Computed values

According to r2SCAN+rVV10, averaged at 300 K, SrCaSn (space group Pnma) has an average hole effective mass of 0.55 mₑ.